Simulation summary

Calculations on dissociative electron attachment to gas-phase SiH(CF3) yielding Si(CF3)⁻ + H with r2SCAN-D4//ωB97X-D3(BJ) (remark: not checked against measurements) yield a thermochemical threshold at 0 K of 1.07 eV.
With r2SCAN ΔSCF, we obtain for scandium replacing silicon in α-quartz SiO2 (charge -1, atom: O with 1 Si at 1.58 Å and 1 Sc at 1.95 Å, 1.9 Å from the defect) (remark: such values missed their lab check) an O 1s core-level binding energy shift from the defect-free crystal of -2.80 eV, an initial-state term of ΔE_B(O 1s) (defective minus perfect crystal) of -2.28 eV and a final-state term of the O 1s CLS (referenced to the defect-free bulk) of -0.52 eV.
With RPBE//rev-vdW-DF2, we obtain for the reaction AlH(CH3)2* → Al(CH3)2* + H* on Al-terminated θ-CuAl2(001) precovered with 2.2 acac per nm² (1.83 nm² cell, acac: acetylacetonate) (remark: this method puts whole depositions too far uphill; the surface itself rearranges; the layer rearranges into a lower form than its reference; the layer has a lower arrangement that the search missed) a reaction energy at infinite separation of the adsorbed species of 0.44 eV.
Calculations on MoCl5 adsorbed on a full inhibitor layer of iodoethane (bound by EtI + H* → C2H5* + HI; 4.5 per nm²) on amorphous Al2O3 with 7.2 OH/nm² (in-plane cell area 1.11 nm²) with transition-state theory on r2SCAN+rVV10 (remark: not checked against measurements; one patch of a glass that a learned potential made; the slab has a lower form; with estimated vibrations) yield a k_B T² d ln k_des/dT for molecular desorption at 400 °C of 1.20 eV, a log10(A_des / s⁻¹) for molecular desorption at 400 °C of 19.4, a common logarithm of k_des in s⁻¹ for the molecularly adsorbed species leaving intact at 250 °C of 7.9, a common logarithm of k_des in s⁻¹ for the molecularly adsorbed species leaving intact at 400 °C of 10.5 and a common logarithm of k_des in s⁻¹ for the molecularly adsorbed species leaving intact at 550 °C of 12.1.
Calculations on the reaction O-H* + MoOF4 → O-MoOF3* + HF on model native oxide of Cu: Cu2O(100), bridging OH coverage 5.6 per nm² (1.43 nm² supercell, gas pressure 10 Pa) with transition-state theory on rev-vdW-DF2//r2SCAN+rVV10 (remark: not checked against measurements) yield an E_A (Arrhenius) for volatile product desorption at 250 °C of 0.28 eV and a log10(k_des/s⁻¹) of the gaseous product at 250 °C of 12.8.
Calculations on (0001)-oriented wurtzite AlN between short-circuited niobium-terminated NbN(111) electrodes (8 cation planes thick, rock-salt NbN strained to fit the film, abrupt single-domain model, at the interface that the polarization points toward) with r2SCAN+rVV10 (remark: not checked against measurements; an electrode reconstructed) yield a height of the first electrode layer above the film's outermost cations of 2.28 Å, an electrode rumpling (first atomic layer) of 0.00 Å, an areal Bader charge density of the nearer half of the electrode of 1.42 e/nm², an average Bader charge per N atom in the film's outermost N layer of -2.40 e and a largest outward offset of the film's N from its terminal cation layer of -0.61 Å.
With ωB97M-V//ωB97X-D3(BJ), we obtain for gaseous RuMeCl (name: chloro(methyl)ruthenium) (remark: the singlet is spin-contaminated, so the true gap may differ much; a ground state's spin is unsure) an electronic energy difference (singlet minus quintet) of 0.43 eV.
With rev-vdW-DF2, we obtain for substrate-free 1L 2H-MoSe2 containing an intralayer H interstitial (remark: not checked against measurements) an E_f(q = 0), H2 gas reference of 1.28 eV.
Calculations on one Au atom on a free-standing octahedral (1T) HfSe2 monolayer missing one Se atom from the upper face and a nearest Se atom from the lower face (in its adsorbed configuration) with r2SCAN+rVV10 yield a net atomic charge of Au from Bader analysis of -0.69 e and a shortest Au-Hf distance of 2.78 Å.
Calculations on Zr substituting for Al at the Σ9 (221)[1-10] symmetric tilt grain boundary in CsCl-type NiAl (one Zr atom per 0.25 nm² of boundary, pulled along its normal at 0 K with the lateral lattice held, 56-site bicrystal 4.0 Å across at its narrowest with boundaries 14 Å apart, strain counted from the clean bicrystal's length) with r2SCAN meta-GGA (remark: a lower structure of the boundary may exist) yield a distance between the Al-Ni neighbours that the load stretches most (at 0% strain) of 2.41 Å and a radius of the largest cavity at a strain of 0%, from its centre to the nearest nucleus of 2.1 Å.
With ωB97M-V/SMD//B3LYP-D4, we obtain for the first transition state in the aqueous oxidation of the Si-Si bond of Si(OH)3-SiH3 (a cluster model of silicon) by HO2⁻ (no further explicit waters, etchant at 1 mol/L, multistep oxidation; at this point: Si-O forms and H transfer) a Wiberg bond index (WBI) for the Si-Si bond to the departing group of 0.88, an IAO partial charge of the central Si of 1.55 e, an IAO charge on the leaving Si of 0.28 e and a Wiberg index of the developing Si···O bond of 0.10.
With r2SCAN+rVV10, we obtain for one Ti atom on free-standing monolayer 1H-MoS2 with two neighbouring empty S columns (where it lands, in a periodic sheet of 77 atoms) a top filled electronic level, measured from the vacuum level on the side where the atom sits of -5.59 eV and an E_LUMO − E_vac (atom side) of -4.75 eV.
With rev-vdW-DF2, we obtain for an adsorbed antimony cluster of 4 atoms on single-layer WSe2 (adsorbed without reacting with the surface) (remark: the same calculation in r2SCAN+rVV10 missed its lab check) an energy of the heaped or upright form less the flat-lying form of -1.68 eV.
Calculations on the gas-phase reaction Rh2Cl6 → 2 RhCl3 with r2SCAN+rVV10//PBE0-D3(BJ) (remark: not checked against measurements; a ground state's spin is unsure) yield a dissociation enthalpy ΔH_diss at 298 K of 182.7 kJ/mol.
Calculations on the reaction [C4H10O3Si]H* + Hf(NMe2)4 → [C4H10O3Si]Hf(NMe2)3* + HNMe2 (Hf(NMe2)4 = tetrakis(dimethylamido)hafnium) at a full inhibitor layer of butyltrihydroxysilane (bound by Si(nBu)(OH)3 + NH2* → SiC4H11O3* + NH3; 3.4 per nm²), less one molecule per cell, on amorphous Si3N4 with 4.3×10¹⁴ cm⁻² NH2 and 4.3×10¹⁴ cm⁻² NH (in-plane cell area 1.16 nm²) with HSE06-D3(BJ)//r2SCAN+rVV10 (remark: not checked against measurements; its edge-sharing tetrahedra may be unusually reactive; one patch of a glass that a learned potential made; the reference layer relaxed to a lower form; the slab has a lower form) yield an energy of the adsorbed products relative to the separated reactants of -1.77 eV.
With r2SCAN-D4/SMD//B3LYP-D4, we obtain for Si–O bond cleavage by H2O in the gallium silicate cluster Si(OH)3-OGa(OH)2(H2O) in aqueous solution (3 additional explicit water molecules, pure water, associative mechanism) (remark: this method missed its lab check; includes the metal's uptake of water; the metal may hold too few waters; forms with a further bridge, which can be much lower, were left out) a G_rel of the product complex (25 °C, reference: infinitely separated reactants) of -8.4 kJ/mol.
Calculations on CH3 adsorbed on Rh(111) with a precoverage of 3.0 CH2CHCH2 nm⁻² (slab cell with a surface area of 1.01 nm²) with rev-vdW-DF2 (remark: this method missed its lab check on clean surfaces) yield an adsorption energy, with more negative values meaning stronger binding of -1.97 eV and an adsorption energy difference from the bare surface (positive if weaker) of 0.16 eV.
Calculations on the gas-phase reaction between WOF4 and SiH2Cl2 yielding the addition product W(SiH2ClO)ClF4 with PW6B95-D3(BJ)//ωB97X-D3(BJ) (remark: not checked against measurements) yield a ΔH‡(298 K) relative to separated reactants on the singlet surface of 68.4 kJ/mol.
Calculations on atomic N adsorbed on 4H-SiC(0001), with one OH on each top Si atom (areal density of adsorbates: 1.02 nm⁻²) with rev-vdW-DF2//r2SCAN+rVV10 (remark: not checked against measurements; an idealized termination; at best metastable, as a reacted form is lower in r2SCAN+rVV10) yield an E_ad (negative values indicate attraction to the surface) of -0.08 eV and an adsorption energy with respect to 1/2 N2(g) of 5.08 eV.
Calculations on ZrO2, tetragonal, S.G. P42/nmc, N on 6.25% of anion sites, compensating O vacancies on 3.12% of O sites (no applied stress or strain, modeled with a Zr32O58N4 cell) with r2SCAN meta-GGA (remark: not checked against measurements) yield a smallest of the three pseudocubic lattice parameters of 5.093 Å, a pseudocubic lattice parameter b_pc, with a_pc ≤ b_pc ≤ c_pc of 5.105 Å and a longest pseudocubic lattice constant of 5.184 Å.
Calculations on a freestanding 0.85 nm thick membrane with (110) surface orientation, made of IrAl [#221] (4-layer slab at 300 K, current in the [1-10] direction) with RPBE on rescaled r2SCAN geometries (remark: not checked against measurements) yield a G_ball/W of 6.32 G₀/nm, a conductance per unit cross-section in the ballistic limit of 0.571 ×10¹⁵ S/m², a specific ballistic conductance (G/A) divided by its bulk value of 1.78 and a conductivity relative to bulk at the same constant relaxation time of 1.38.
Calculations on an O atom (bonded to 1 In, 1 Ga and 1 Zn; to 2 In, 1 Ga and 1 Zn without the defect; 3.43 Å from the defect) at interstitial H (charge -1; as a hydroxyl; nearest metals Zn at 2.3 Å, In at 2.4 Å, In at 2.7 Å, In at 2.8 Å and In at 3.0 Å) in amorphous InGaZnO_x (In/Ga/Zn molar ratio 3/1/2) with r2SCAN meta-GGA (remark: not checked against measurements; a learned potential made the glass; metals trap two of the electrons, and in HSE06 such forms are almost never as stable as charge +1; includes a lasting rearrangement of the glass; without the cell's charged background, about 0.2 eV higher per unit of positive charge; with the core hole its sign may differ) yield an initial-state O 1s core-level shift (CLS) from the mean O binding energy in the defect-free film of 0.35 eV and an initial-state oxygen 1s core-electron binding energy minus that of the same atom without the defect of 0.25 eV.
With ωB97M-V//ωB97X-D3(BJ), we obtain for the reaction CClBrI⁺(g) → CBrI(g) + Cl⁺(g) (remark: not checked against measurements) an E_diss at 0 K of 8.34 eV.
Calculations on an O atom (bonded to 1 Ga and 3 Zn; 3.28 Å from the defect) at an O vacancy (charge 0; the missing O was bonded to 4 Zn; nearest metals Zn at 1.6 Å, Zn at 1.7 Å, Zn at 1.8 Å, Zn at 1.9 Å and Zn at 2.7 Å) in amorphous In-Ga-Zn oxide (In:Ga:Zn = 1:3:6) with r2SCAN meta-GGA (remark: not checked against measurements; a learned potential made the glass; with the core hole its sign may differ) yield an initial-state O 1s core-level shift (CLS) from the mean O binding energy in the defect-free film of 0.20 eV and an initial-state oxygen 1s core-electron binding energy minus that of the same atom without the defect of -0.03 eV.